Simulation summary

With HSE06, we obtain for the monoclinic Si4 Ti2 V3(010) surface in P2$_{1}$/c (thickness t = 9.6 Å) a work function φ of 3.73 eV. Calculations on the trigonal Ag2 Mg1 Sr1 Zn2(11$\bar{2}$0) surface in P$\bar{3}$m1 (thickness t = 4.5 Å) with HSE06 yield a work function φ of 3.47 eV. With r²SCAN, we obtain for the tetragonal Ca4 La1 Se5(100) surface in I4/mmm (thickness t = 8.3 Å) a work function φ of 2.40 eV. With HSE06, we obtain for a (10$\bar{1}$0)-oriented film of O1 Zr3 (≈8 Å thick, O → S substitution at the outermost O sites) (remark: doubtful: this k-mesh is coarse for a metal) a work function φ of 3.16 eV. With GGA-PBEsol, we obtain for a (100)-oriented film of Al1 Mg4 Pd1 (≈10 Å thick, Mg → Ag substitution at the outermost Mg sites) a work function φ of 4.43 eV. Calculations on a sheet of HfZrNbS6 in P312 (2 layers) with HSEsol yield a work function φ of 5.47 eV. Calculations on the tetragonal Cu1 Sb1 Ti1(001) surface in I4/mmm (thickness t = 20.1 Å) with GGA-PBEsol yield a work function φ of 3.72 eV. With rev-vdW-DF2, we obtain for a (110)-oriented film of Co1 Fe5 Ni4 (approximately 8 Å in thickness, {310}-oriented with respect to the parent tetragonal axes) a work function φ of 4.49 eV. With HSE06, we obtain for the (100) surface of TlSe-type InGaSe2 in I4/mcm (12.1 Å film) a work function φ of 5.29 eV. Calculations on the tetragonal N2 Te1 U2(101) surface in I4/mmm (thickness t = 7.3 Å) with PBEsol+SOC yield a work function φ of 2.30 eV. Calculations on the cubic Ge1 Mn2 Ta1(110) surface in Fm$\bar{3}$m (thickness t = 10.4 Å) with rMS-RPBEl yield a work function φ of 4.37 eV. Calculations on the (001) surface of Ag4Si in P-421c (8.6 Å film) with HSE06 yield a work function φ of 4.16 eV.